Computed values

[PET-OMat-S (machine-learned potential)] FeMn (R-3m, #166): V/N = 11.1 Å^3/atom